Simulation summary

[transition-state theory on r²SCAN+rVV10] TiN(100) (clean surface), reaction [C4H9S]* + Ru(tmm)(CO)3 → [C4H9S]Ru(tmm)(CO)2* + CO (Ru(tmm)(CO)3 = tricarbonyl(trimethylenemethane)ruthenium) at a full inhibitor layer of butanethiol (bound by BuSH → C4H9S* + ½ H2; 5.6 per nm²), less one molecule per cell,, supercell area 1.78 nm², p_gas = 10 Pa (remark: not checked against measurements; from a constrained structure, not a true saddle; the final products' energy is unknown; the reference layer relaxed to a lower form; with estimated vibrations): log10 of the net rate per site in s⁻¹, ignoring competing reactions (150 °C) = -35.5, log10 of the net rate per site in s⁻¹, ignoring competing reactions (250 °C) = -29.2, log10 of the net rate per site in s⁻¹, ignoring competing reactions (350 °C) = -24.9
[r2SCAN meta-GGA] Td-NbIrTe4 (Pmn2_1, #31), crystal structure from r²SCAN, cell edges a, b, c in order of increasing length (remark: without dispersion, so weakly bound layers or chains may lie too far apart; its Fermi surface is small, so slight doping could change this greatly): ballistic conductance per area (across the (001) plane) = 0.0287 ×10¹⁵ S/m², ballistic conductance per area (across the (100) plane) = 0.0701 ×10¹⁵ S/m², ballistic conductance per area (across the (010) plane) = 0.0191 ×10¹⁵ S/m², ballistic conductance per area (across the (110) plane) = 0.0673 ×10¹⁵ S/m², ballistic conductance per area (across the (101) plane) = 0.0689 ×10¹⁵ S/m², ballistic conductance per area (across the (011) plane) = 0.0251 ×10¹⁵ S/m²
[LAK ΔSCF on r²SCAN geometries] TaN(001)/a-HfO2/TaN(001) stack with 4.8 extra O atoms per nm², O atom (bonded to 1 Ta at 1.97 Å and 2 Hf at 2.02 to 2.32 Å; 2.1 Å into the amorphous HfO2 from the electrode's outer plane) in a stack (remark: atoms' shifts narrowly missed their lab check; one small model of the interface; the stack has a lower, rebuilt form; the shift's zero is unsure by a few tenths of an eV): core-level O 1s binding-energy shift (relative to the mean line 3 to 5.5 Å from the metal in the amorphous HfO2) = -0.46 eV
[RPBE//rev-vdW-DF2] hexagonal VSi2 (P6_222, #180), (10-10) facet, outer planes as cut: Si/V2/Si/Si2 at depths of 0.0/0.7/1.4/2.0 Å (remark: not checked against measurements): work function = 4.16 eV; vs experimental value: VSi2 (P6222): work function 3.2 eV (298 K)
[r²SCAN+rVV10] a 6-atom Ru cluster on bare α-Al2O3(0001), unreacted with the surface (remark: this method missed its lab check; the flat form isn't level): energy of the heaped or upright form less the flat-lying form = 0.55 eV
[LAK on r²SCAN geometries] crystalline Si3Ge (P-4m2) with 7.5×10²⁰ cm⁻³ of B impurities at 2.08% Si-site occupancy, ordered alloy, periodic array of neutral dopants, site beside 4 Si, at the undoped r2SCAN lattice, site symmetry -42m, no spin-orbit coupling (remark: not checked against measurements; another form is close in energy, and other methods may prefer it): energy of the conduction valley at 0.33 of the way from Γ to Z relative to the band edge (undoped host) = 0.156 eV, change on doping in the energy of the conduction valley at 0.33 of the way from Γ to Z relative to the band edge = 0.033 eV
[ωB97M-V//r²SCAN+rVV10 with a CCSD(T) cluster correction] Si(111) with one H on each top Si atom, etch step (*Si)GeH(OH)2 + HF(g) → *SiH + GeHF(OH)2(g) (HF breaking the last Ge-Si back bond), 1.15 nm² supercell (remark: not checked against measurements): adsorption energy before reaction (negative if bound) = -0.45 eV, reaction energy (from the separated reactants to the separated products) = -0.21 eV, reaction energy (from the separated reactants to the adsorbed products, before desorption) = -0.46 eV, desorption energy of the gaseous product = 0.26 eV
[r2SCAN meta-GGA] NiAl (Pm-3m), in shear on (123) along [-1-11], other stresses relaxed: strain normal to the plane (at 36.8% shear strain) = 6.1 %, strain normal to the plane (at 38.5% shear strain) = 6.0 %, strain normal to the plane (at 42% shear strain) = 5.7 %, strain normal to the plane (at 45.5% shear strain) = 5.2 %
[optB88-vdW on rev-vdW-DF2 geometries] adsorbate-free Cu2O(111), ordered monolayer of the carboxylic acid C7H6O2 (R-COOH → RCOO* + H*, R = phenyl, H* on a surface anion), Γ = 3.23 molecules nm⁻², 1/cell (remark: this kind of calculation missed its lab check; such changes were mostly too negative; a non-stoichiometric surface may be more stable; protons moved, so the layer isn't quite the equation's product; includes a rearrangement of the surface): change in work function on coating (the step in the vacuum level, with no band bending) = -1.81 eV
[RPBE] Mo-terminated A15 Mo3Si(001) / 7 Cl atoms per nm² / Mo2Si-terminated A15 Mo3Si(001) junction, sequence from the lowest layer up, close-packed atomic rows parallel to each other (remark: the same calculation in r2SCAN missed its lab check; an idealized interface; a lower structure may exist): work of separation (at the weakest cut) = 0.93 J/m²
[LAK on r²SCAN geometries] amorphous InGaZnO4 of low density (5.24 g/cm³), O atom (bonded to 2 Ga; 2.74 Å from the defect) at an O vacancy (charge +2; the missing O was bonded to 1 In, 1 Ga and 1 Zn; nearest metals In at 2.2 Å, Zn at 2.7 Å, Ga at 2.8 Å, Zn at 3.0 Å and Zn at 3.2 Å) (remark: such values missed their lab check; a learned potential made the glass): quadrupole coupling C_Q of ¹⁷O = 4.01 MHz
[r²SCAN+rVV10] borophosphosilicate glass with three B and two P to 14 Si (modelled as Si28B6P4O75), reaction Si-O + NH3 → Si-NH2 + H-O of one molecule with one Si-O bond, at one 1.65 Å bond picked for a low product, with the attacked Si bonded to 4 O, and the leaving O to 1 P and 1 Si at an angle of 137° to the bond (remark: this method missed its lab check on reaction energies; the glass is a bond-switching model): reaction energy (from the free gas and the empty glass, negative if favourable) = -0.25 eV
[r²SCAN-D4//PBE0-D3(BJ)] gas-phase reaction CH3NHCN → CH2NCN + H2 (remark: not checked against measurements): reaction enthalpy at 298 K = 123.8 kJ/mol
[r2SCAN meta-GGA] monoclinic (P21/c) Hf0.5Zr0.5O2 with Y on 6.25% of the cation sites and compensating vacancies on 1.56% of the O sites, clamped to the polar phase's (001) plane at -2% biaxial strain, in its own lowest orientation, one quasi-random Hf15Zr15Y2O63 cell (remark: not checked against measurements): shortest edge of the pseudocubic cell = 4.965 Å, middle edge of the pseudocubic cell = 5.172 Å, longest edge of the pseudocubic cell = 5.411 Å
[PBEsol ΔSCF on r²SCAN+rVV10 geometries] 4H-SiC(0001), with one H on each top Si atom, O atom (in HO2; bonded to H and O) of reacted O3 (split into OH (with H from the slab, on Si) and HO2 (with H from the slab, on Si)), coverage 1.02 per nm² (remark: not checked against measurements; other products may be lower; less sure, as electrons probably drifted into a level that the hole pulls down): core-level O 1s binding-energy shift (relative to O bonded to O in gaseous O3) = -3.15 eV
[rev-vdW-DF2 with HSE06 band edges] zinc-blende ZnSe (F-43m, #216), substitutional phosphorus impurity at the zinc site, using elemental reference phases for the atomic chemical potentials (remark: not checked against measurements): formation energy with Fermi level in mid gap = 3.06 eV, most stable charge with Fermi level in mid gap = 1 e
[r²SCAN+rVV10] RuAl(110) surface carrying 4.0 adsorbed fluorine atoms per nm², with no adsorbates beforehand, reaction HF(g) → F(surface) + 1/2 H2(g), 1.00 nm² supercell (remark: this method missed its lab check; a rebuilt layer, which a real surface needn't reach; r2SCAN+rVV10's magnetism here may be an artefact): mean reaction energy (from zero up to this coverage) = -1.17 eV
[r²SCAN on r²SCAN+rVV10 geometries] unsupported 6-cation-layer HfO2 (010) slab cleaved from the antipolar Pbca phase, indexed with a = 10.0 Å, b = 5.2 Å, c = 5.0 Å, coverage of 2 H2O per 50 Å² on each surface (remark: not checked against measurements; sensitive to the arrangement of H): magnitude of the difference between its faces' vacuum levels = 0.01 eV
[optB88-vdW//rev-vdW-DF2] adlayer of TaCp on Si-terminated TaSi2(10-12), supercell area of 2.04 nm² (remark: not checked against measurements; the surface itself rearranges): mean formation energy per adsorbate (2.0 per nm², against Ta(s), CH4(g) and H2(g)) = 3.74 eV, mean formation energy per adsorbate (2.5 per nm², against Ta(s), CH4(g) and H2(g)) = 3.79 eV, mean formation energy per adsorbate (2.9 per nm², against Ta(s), CH4(g) and H2(g)) = 3.93 eV, mean formation energy per adsorbate (3.4 per nm², against Ta(s), CH4(g) and H2(g)) = 4.12 eV
[r²SCAN+rVV10] GaEt3 adsorbed on a free monolayer of MoS2, molecularly adsorbed at 0.72 per nm²: deformation energy of the surface = 0.00 eV, deformation energy of the adsorbate = 0.02 eV, interaction energy of the deformed adsorbate and surface = -0.74 eV, nonlocal dispersion term of the adsorption energy = -0.52 eV
[r2SCAN meta-GGA] beta-Si3N4 (P6_3/m, #176), nitrogen antisite on the silicon site, in the q = -3 charge state: Bader charge of Si (one atom 3.4 Å from the defect's centre) = 3.08 e, Bader charge of N (one atom 3.4 Å from the defect's centre) = -2.31 e, Bader charge of Si (one atom 3.5 Å from the defect's centre) = 3.07 e, Bader charge of Si (one atom 3.8 Å from the defect's centre) = 3.07 e
[r²SCAN ΔSCF on r²SCAN+rVV10 geometries] clean (111) surface of iridium, surface Ir atom (bonded to H and 9 Ir, and to Si of the adsorbate; 0.2 Å above the adsorbate-free surface's top heavy atom; one of 3 alike) beside reacted SiH3(NMe2) (split into C2H6NSi (on Ir) and 3 × H (on Ir)), 0.98 nm⁻² coverage (remark: its lab check passed, but had no case like this; other products may be lower): core-level Ir 4f7/2 binding energy (from the Fermi level, calibrated to one measured line) = 60.79 eV, core-level Ir 4f7/2 binding-energy shift (relative to the substrate's own line) = -0.02 eV, initial-state part of the Ir 4f7/2 shift (relative to the substrate's own line) = -0.31 eV, final-state (screening) part of the Ir 4f7/2 shift (relative to the substrate's own line) = 0.29 eV
[r²SCAN + transition-state theory with a kT/h prefactor] a regular Si-O bond near the interface of HfO2/SiO2 on Si0.75Ge0.25(001) strained to Si, 0.5 Å into the amorphous SiO2 from interface 1, the upper (001) face of Si0.75Ge0.25 against SiO2, total charge 0, reaction: Si-O + H2O → Si-OH + H-O (remark: one path at one site in one model; the end differs between HSE06 and r2SCAN; not checked against measurements): log10 of the zero-point-corrected reverse rate per second (at 125 °C) = 6.0, log10 of the zero-point-corrected reverse rate per second (at 400 °C) = 9.0
[r²SCAN+rVV10] NaCl-type Al0.67Sc0.33N with O substituting 12.5% of the anions, charge-balanced by vacancies on 4.17% of the cation sites, zero pressure, one Al30Sc16N42O6 SQS: effective coordination number of O = 4.2, mean bond length of O = 2.036 Å